Computed values

r2SCAN meta-GGA run on hexagonal Mg2PtSn (0001) surface (space group P63/mmc), 4.2 Å thick film (remark: doubtful) finished: DOS within ~0.2 eV of EF = 0.356 states/eV per atom
r2SCAN meta-GGA run on CoPdNi14 (space group Amm2), neutral Ni vacancy (site 4 of 7), 48-atom cell (remark: doubtful) finished: total spin magnetic moment of the cell = 36.99 Bohr magnetons
r2SCAN meta-GGA run on trigonal ZrTi2Pt3Si3 (11-20) surface (space group P3m1), 6.3 Å thick film finished: surface energy γ = 2.21 J m-2
HSE06 hybrid DFT run on tetragonal TiCoAl5 (space group P4/mmm) finished: calculated bandgap = 0.00 eV
PET-OMAD-S (machine-learned potential) run on rhombohedral Na3LuCl6 (space group R-3) finished: bulk elastic modulus = 25 GPa
MACE-MPA-0 (machine-learned potential) run on LiAgMn2TiSe6 (space group P312) finished: bulk elastic modulus = 47 GPa
r2SCAN meta-GGA run on monoclinic V2GeO6 (100) surface (space group C2/m), 20.6 Å thick film finished: magnetization M = 0.22 μB/atom
r2SCAN meta-GGA run on tetragonal VRu2Zn (space group P4/mmm), neutral vanadium-on-Ru antisite defect, 32 atoms/cell finished: average outward displacement of the defect's nearest neighbors = 0.007 Å, maximum displacement of a host atom from its unrelaxed position = 0.054 Å
r2SCAN meta-GGA run on monoclinic InGa5As5Sb (space group Pm), As_i^{0} defect, relative to the pure elements, supercell of 24 atoms finished: formation energy E_f = 3.19 eV
HSE12 run on tetragonal CrTi2Ge2 (space group P4/mbm), Zr_Ti defect, 1 out of 12 finished: DOS within ~0.4 eV of EF = 0.268 states/eV per atom
PET-OMat-S (machine-learned potential) run on orthorhombic Rh21NiPt2 (space group Immm) finished: bulk elastic modulus = 242 GPa
GGA-PBEsol run on orthorhombic Sn3Si2 (space group Imma) finished: bulk elastic modulus = 55 GPa
GGA-PBEsol run on tetragonal LiCdPSe4 (space group I-4), V_P^{0} defect, 35 atoms/cell finished: calculated maximum gap around the Fermi energy = 0.629 eV, calculated E_LUMO − E_HOMO = 0.268 eV
HSE06 hybrid DFT run on CaLaIr (space group Pnma), neutral Ir vacancy, 24-atom cell, from the pure elements (remark: doubtful: it includes the strain energy of another functional's geometry) finished: formation energy E_f = 1.84 eV
SOGGA run on rhombohedral lanthanum yttriate (LaYO3) (space group R-3), Zr_Y defect, 1 out of 6 finished: calculated maximum gap around the Fermi energy = 3.708 eV, calculated E_LUMO − E_HOMO = 0.000 eV
r2SCAN meta-GGA run on Ti6Ga2C (space group P4/mmm), Nb substituting for Ti (12-fold site), 1 in 24 finished: energy of substitution = 0.05 eV